At the r²SCAN level, a neutral As vacancy (site 2 of 4) in InAl5P2As4 (Pm) (24-atom cell) shows an average outward displacement of the defect's nearest neighbors of -0.183 Å and a greatest distance moved by any host atom of 0.474 Å.

At the r²SCAN level, V_Al× (site 2 of 2) in orthorhombic ordered In0.625Al0.375As (P222) (cell size N_atoms = 32) shows an average outward displacement of the defect's nearest neighbors of -0.177 Å and a greatest distance moved by any host atom of 0.201 Å.

According to r²SCAN+D3(BJ), V_S× in monoclinic AlSBr (C2/m) (cell size N_atoms = 36) has an average outward displacement of the defect's nearest neighbors of 0.056 Å and a greatest distance moved by any host atom of 1.079 Å.

At the r²SCAN level, V_Si× in orthorhombic IrTaSi (Pnma) (cell size N_atoms = 24) shows an average outward displacement of the defect's nearest neighbors of -0.119 Å and a greatest distance moved by any host atom of 0.244 Å.

According to r²SCAN, V_Cu× (6-fold site) in orthorhombic Cu2MgO4 (Imma) (cell size N_atoms = 28) (remark: doubtful) has an average outward displacement of the defect's nearest neighbors of 0.264 Å and a greatest distance moved by any host atom of 0.442 Å.

At the r²SCAN level, Co_Ru× (site 2 of 2) in tetragonal Al6Ni2CoRu3 (I4/mmm) (cell size N_atoms = 24) shows an average outward displacement of the defect's nearest neighbors of -0.027 Å and a greatest distance moved by any host atom of 0.028 Å.

According to r²SCAN, a neutral Hg vacancy (site 2 of 3) in Hg3Zn3SeTe5 (Pm) (24-atom cell) has an average outward displacement of the defect's nearest neighbors of -0.284 Å and a greatest distance moved by any host atom of 0.344 Å.

At the GGA-PBEsol level, V_Au× (14-fold site) in triclinic BiZn2Au10 (P-1) (cell size N_atoms = 26) shows an average outward displacement of the defect's nearest neighbors of -0.073 Å and a greatest distance moved by any host atom of 0.589 Å.

According to HSE, Zn_Hg× in rhombohedral ordered Hg0.5Zn0.5S (R3m) (cell size N_atoms = 28) has an average outward displacement of the defect's nearest neighbors of -0.169 Å and a greatest distance moved by any host atom of 0.191 Å.

According to HSE, V_O× (site 2 of 3) in orthorhombic MgSO4 (Pmn21) (cell size N_atoms = 24) has an average outward displacement of the defect's nearest neighbors of -0.189 Å and a greatest distance moved by any host atom of 0.290 Å.

At the r²SCAN level, V_Ca× in tetragonal InPdCa2 (P4/mmm) (cell size N_atoms = 32) shows an average outward displacement of the defect's nearest neighbors of -0.150 Å and a greatest distance moved by any host atom of 1.638 Å.

At the r²SCAN level, Zr_Mg× (site 1 of 3) in tetragonal Ir4ZrMg3 (P4/mmm) (cell size N_atoms = 32) shows an average outward displacement of the defect's nearest neighbors of 0.023 Å and a greatest distance moved by any host atom of 0.038 Å.

According to HSE, V_O× (3-fold site) in orthorhombic AlLiSi2O6 (C222) (cell size N_atoms = 40) has an average outward displacement of the defect's nearest neighbors of -0.073 Å and a greatest distance moved by any host atom of 0.283 Å.

According to r²SCAN, Bi_Tl× (site 1 of 2) in monoclinic BiTl2ScSe4 (P2/m) (cell size N_atoms = 32) has an average outward displacement of the defect's nearest neighbors of 0.004 Å and a greatest distance moved by any host atom of 0.251 Å.

At the r²SCAN level, a neutral Mg-on-Au antisite in Mg2AuAg (P4/mmm) (32-atom cell) shows an average outward displacement of the defect's nearest neighbors of 0.112 Å and a greatest distance moved by any host atom of 0.168 Å.

According to r²SCAN, V_O× (site 1 of 4) in monoclinic ordered AlTa0.5Nb0.5O4 (C2) (cell size N_atoms = 24) has an average outward displacement of the defect's nearest neighbors of -0.074 Å and a greatest distance moved by any host atom of 0.328 Å.

According to r²SCAN, a neutral Ga-on-P antisite (site 1 of 4) in InGa7P7As (Cm) (32-atom cell) has an average outward displacement of the defect's nearest neighbors of 0.063 Å and a greatest distance moved by any host atom of 0.148 Å.

At the r²SCAN level, a neutral Cu vacancy (5-fold site) in Ca2Cu3ZnGe4 (P-4m2) (30-atom cell) shows an average outward displacement of the defect's nearest neighbors of -0.086 Å and a greatest distance moved by any host atom of 0.110 Å.

At the r²SCAN level, Al_Ga× in orthorhombic ordered In0.25Ga0.5Al0.25Sb (Amm2) (cell size N_atoms = 32) shows an average outward displacement of the defect's nearest neighbors of 0.009 Å and a greatest distance moved by any host atom of 0.013 Å.

According to GGA-PBEsol, V_Fe× (12-fold site) in rhombohedral Fe9W2Sc (R-3m) (cell size N_atoms = 36) has an average outward displacement of the defect's nearest neighbors of -0.023 Å and a greatest distance moved by any host atom of 0.174 Å.

According to r²SCAN, Sb_Ga× in orthorhombic Al2GaP2Sb (Imm2) (cell size N_atoms = 30) has an average outward displacement of the defect's nearest neighbors of 0.251 Å and a greatest distance moved by any host atom of 0.421 Å.

At the r²SCAN level, V_As× (next to 4 Al) in orthorhombic ordered Ga0.6Al0.4As0.6Sb0.4 (Imm2) (cell size N_atoms = 30) shows an average outward displacement of the defect's nearest neighbors of -0.138 Å and a greatest distance moved by any host atom of 0.891 Å.

According to r²SCAN, a neutral Fe vacancy in FeCo2Pt (P4/mmm) (32-atom cell) has an average outward displacement of the defect's nearest neighbors of -0.030 Å and a greatest distance moved by any host atom of 0.088 Å.

According to r²SCAN, V_P× (site 3 of 4) in rhombohedral Al7P4As2Sb (R3m) (cell size N_atoms = 56) has an average outward displacement of the defect's nearest neighbors of -0.212 Å and a greatest distance moved by any host atom of 0.443 Å.